Hf1 O3 Zr2 [P6̄2m], temperature: 300 by Boltzmann equation in the hybrid HSE06 (remark: k-mesh untested) => mean lattice thermal conductivity in HSE06 at 300 K 22.9 W/(m K), lattice thermal conductivity in its worst direction at 300 K by the Boltzmann equation in HSE06 18.94 W/(m K), ratio of the best direction's lattice thermal conductivity to the worst's at 300 K by the Boltzmann equation in HSE06 1.31
LaCd2ZnP3 [Cmcm], temperature: 300 by PBEsol => lattice thermal conductivity along c at 300 K by the Boltzmann equation in PBEsol 1.50 W/(m K)
TaON [Pbca] by r2SCAN => formation energy -2.10 eV/atom
zinc-blende cobalt mononitride by r2SCAN+rVV10 => bulk modulus 206 GPa